DFT results

## hexagonal La2O3(0001) hydroxylated to 10.0 OH groups/nm², O atom (in C2H3O2; bonded to C, and to La of the surface; accepting an H bond from O) of the adsorbed product of the step OH* + AcOH → OAc* + H2O, adsorbate coverage of 0.83 per nm²
PBEsol ΔSCF on r2SCAN+rVV10 geometries results
remark: not checked against measurements; one of several forms of this termination; the surface is metastable, as it has a lower form; the product may have lower forms; a little less sure, as it converged slowly
core-level O 1s binding-energy shift (relative to O bonded to C in gaseous AcOH): -2.51 eV

## bixbyite In2O3 (Ia-3), Ti on In's site next to a vacancy of In, charge -2, on the In site with 6 O at 2.18 Å and the In site with 6 O at 2.13 to 2.23 Å, atom: O with 1 Ti at 1.93 Å and 2 In at 2.09 to 2.12 Å, 1.9 Å from the defect
r2SCAN ΔSCF results
remark: such values missed their lab check
core-level O 1s binding-energy shift (relative to the perfect crystal): -1.07 eV
initial-state part of the O 1s shift (relative to the perfect crystal): -1.05 eV
final-state (screening) part of the O 1s shift (relative to the perfect crystal): -0.02 eV

## baddeleyite-type hafnium oxide, Nb substitutional on Hf paired with a Si substitutional on Hf, charge +1, atom: O with 1 Si at 1.70 Å and 3 Hf at 2.38 to 2.79 Å, 1.7 Å from the defect
r2SCAN ΔSCF results
remark: such values missed their lab check
core-level O 1s binding-energy shift (relative to the same site in the perfect crystal): 0.58 eV
core-level O 1s binding-energy shift (relative to the mean over O's sites in the perfect crystal): 0.82 eV
initial-state part of the O 1s shift (relative to the same site in the perfect crystal): 0.45 eV
final-state (screening) part of the O 1s shift (relative to the same site in the perfect crystal): 0.13 eV

## α-cristobalite SiO2(101) with 4.9 Si-H groups per nm², O atom (in C2H5O2; bonded to H and C; donating an H bond to O) of reacted acetic acid (turned into C2H5O2 (with H from the slab, on Si)), adsorbate coverage of 0.61 per nm²
HSE06 ΔSCF on r2SCAN+rVV10 geometries results
remark: not checked against measurements; other products may be lower
core-level O 1s binding-energy shift (relative to O bonded to H and C in gaseous AcOH): -1.79 eV